Simulation summary

[vdW-DF-cx] (010)-oriented PdSi2Ti surface [P21/m], t_film = 5.3 Å: work function = 4.40 eV
[GGA-PBEsol] TiSi, (010) film, about 8 Å thick, with W for the outermost Ti: work function = 4.37 eV
[PBE+rVV10L] (10-10)-oriented AlCo2Pb2 surface [P-3m1], t_film = 10.4 Å: work function = 3.90 eV
[GGA-PBE] (010)-oriented C3MoNbW surface [Amm2], t_film = 5.9 Å: work function = 4.18 eV
[GGA-PBE] (100)-oriented α-SiZr surface [Pnma], t_film = 14.0 Å: work function = 2.63 eV
[PW91] (010)-oriented NiPtSi2 surface [Pmn21], t_film = 5.4 Å: work function = 5.09 eV
[WC] Nb2AsP [Imm2], (010) surface, 6.8 Å film: work function = 4.74 eV
[GGA-PBE] (110)-oriented AgTi2 surface [I4/mmm], t_film = 10.4 Å: work function = 3.84 eV
[r²SCAN] (100)-oriented Cu2Sb2Sr surface [P4/nmm], t_film = 9.2 Å: work function = 4.11 eV
[DFT-LDA] WP2 [Cmc21], (010) surface, 5.6 Å film: work function = 5.23 eV
[DFT-LDA] (100)-oriented CaMnSi surface [P4/nmm], t_film = 7.8 Å: work function = 3.41 eV
[GGA-PBE] ThCr2Si2-type SrCo2P2 [I4/mmm], (101) surface, 10.6 Å film: work function = 4.42 eV